tetragonal CsPb₂Cl₅, (1 0 1)-oriented surface, terminated by a half-occupied layer of Cl, with Cl and Pb beneath, from the bulk band edges by HSE06 → electron affinity 2.6 eV
Ca₄As₂S (space group I4̄2d, no. 122), (0 0 1)-oriented surface, terminated by a half-occupied layer of S, with 2 Ca beneath, from the bulk band edges by r²SCAN → electron affinity 1.8 eV
Cu₂InGaS₄ (space group I4̄, no. 82), (1 0 2)-oriented surface, S-terminated, with Cu₂InGaS₂ beneath, from the bulk band edges by r²SCAN → electron affinity 4.5 eV
scheelite-type KTcO₄, (1 1 0)-oriented surface, O-terminated, with O beneath, from the bulk band edges by HSE06 → electron affinity 4.0 eV
NiScON (space group P4/mmm, no. 123), (0 0 1)-oriented surface, ScN-terminated, with NiO beneath, from the bulk band edges by HSE06 → electron affinity 2.1 eV
In₂AlAs₃ (space group I4̄m2, no. 119), (1 1 6)-oriented surface, In₂AlAs₃-terminated, with In₂AlAs₃ beneath, from the bulk band edges by r²SCAN+rVV10 → electron affinity 4.4 eV
Hg₂P₃Cl (space group C2/c, no. 15), (1 1 0)-oriented surface, P-terminated, with Hg beneath, from the bulk band edges by HSE06 → electron affinity 4.2 eV
Mg2B24C (space group P-4n2), (001) surface, ending in half a plane of B over 10 B, from the bulk band edges by HSE06 → electron affinity 3.0 eV
tetragonal Lu₂Ge₂O₇, (1 0 0)-oriented surface, O-terminated, with O, O and LuGeO beneath, from the bulk band edges by HSE06 → electron affinity 4.0 eV
TlYTe₂ (space group R3̄m, no. 166), (101̄4)-oriented surface, Te-terminated, with TlY beneath, from the bulk band edges by r²SCAN+rVV10 → electron affinity 3.3 eV
Mg4TiN4 (space group P-1), (-221) surface, ending in MgN (out of Mg4TiN4) over Mg3TiN3 (out of Mg4TiN4) and Mg4TiN4, from the bulk band edges by r²SCAN → electron affinity 2.4 eV
alpha-Ga₄GeO₈, (0 0 1)-oriented surface, O-terminated, with Ga beneath, from the bulk band edges by r²SCAN → electron affinity 5.2 eV
NH₄AsO₂ (space group P2₁/c, no. 14), (1 0 0)-oriented surface, H-terminated, with NH₂O beneath, from the bulk band edges by r²SCAN+rVV10 → electron affinity 1.2 eV
BiNiO(AsO₄) (space group P1̄, no. 2), (0 0 1)-oriented surface, terminated by a half-occupied layer of BiO, with a half-occupied layer of BiO and O beneath, from the bulk band edges by r²SCAN+U → electron affinity 2.1 eV
CuBSeS (space group Cc, no. 9), (0 1 0)-oriented surface, Se-terminated, with Cu beneath, from the bulk band edges by HSE06 → electron affinity 3.2 eV
Cu2Al2Se3S (space group C2), (001) surface, ending in Cu over Se, from the bulk band edges by r²SCAN → electron affinity 3.5 eV
ZrV2O7 (space group Pa-3), (100) surface, ending in O over V, from the bulk band edges by r²SCAN → electron affinity 6.2 eV
Mn(OH)Cl (space group Pnma, no. 62), (1 0 0)-oriented surface, terminated by Cl (out of OHCl), with Mn, OH (out of OHCl), OHCl, Mn, Mn, OHCl and OHCl beneath, from the bulk band edges by r²SCAN+U+rVV10 → electron affinity 3.5 eV
NaNdSe₂ (space group R3̄m, no. 166), (0001)-oriented surface, terminated by a half-occupied layer of Na, with Se beneath, from the bulk band edges by HSE06 (remark: 4f levels left out) → electron affinity 1.5 eV
Ba₂TeF₂ (space group I4/mmm, no. 139), (1 0 1)-oriented surface, terminated by a half-occupied layer of Te, with F beneath, from the bulk band edges by HSE06 → electron affinity 2.3 eV
Ag₂HgSnSe₂S₂ (space group C2, no. 5), (1 0 0)-oriented surface, Ag-terminated, with Se beneath, from the bulk band edges by r²SCAN+rVV10 → electron affinity 5.1 eV
AgHg₂InS₄ (space group I4̄2m, no. 121), (1 1 0)-oriented surface, Hg₂S₂-terminated, with AgInS₂ beneath, from the bulk band edges by r²SCAN+rVV10 → electron affinity 5.7 eV
antifluorite Rb₂O, (1 1 0)-oriented surface, Rb₂O-terminated, with Rb₂O beneath, from the bulk band edges by r²SCAN+rVV10 → electron affinity 0.5 eV
Yb₂(C₂O₄)(HPO₃)₂·4H₂O (space group P1̄, no. 2), (0 1 0)-oriented surface, H-terminated, with O, O, H, H and P beneath, from the bulk band edges by HSE06 → electron affinity 3.6 eV